TiAu4 [I4/m], (110)-plane biaxial strain: +1.6% by r2SCAN+D3(BJ)-ATM (remark: doubtful: the average over energy may be far from the value at the Fermi level itself, and can even change the other way) → electronic DOS in a window of about ±0.2 eV centered on the Fermi energy 0.645 states/eV per atom
V2CGe MAX phase, 9 GPa by PBEsol → electronic DOS in a window of about ±0.2 eV centered on the Fermi energy 0.634 states/eV per atom